Computed values

r2SCAN predicts that a HfO18V11(1 0 1) slab [#1] has an E_surf of 1.41 J/m².

PBEsol predicts that a Cu4S3(0001) slab [#176] has an E_surf of 0.39 J/m².

r2SCAN predicts that the (105) surface of CaIr2Si2 [I4/mmm] has an E_surf of 1.60 J/m².

r2SCAN predicts that the (110) surface of Nb9O21(PO4) [I-4] has an E_surf of 1.20 J/m².

r²SCAN+rVV10 predicts that an AgI4Tl3(0 0 1) slab [#59] has an E_surf of 0.25 J/m².

r²SCAN+rVV10 gives an Au2MoNb2(0 0 1) slab [#139] an E_surf of 2.02 J/m².

r2SCAN gives a Cl5RhSn(1 0 -2) slab [#4] an E_surf of 0.03 J/m².

r2SCAN gives the (221) surface of Ni2ZnGe3 [C2221] (no spin) an E_surf of 1.24 J/m².